Pd$_{2}$Si (P$\bar{6}$2m), Cu in solid solution, rich limits from the elemental reference phases or the onset of spontaneous vacancy formation, neglecting secondary compound phases / r²SCAN (remark: this method missed its lab check) / Pd-rich equilibrium activation enthalpy of diffusion via V_Pd, with its most stable site as the zero of energy 3.85 eV / Q (V_Pd mechanism, equilibrium, Si-rich, from the most stable site) 1.41 eV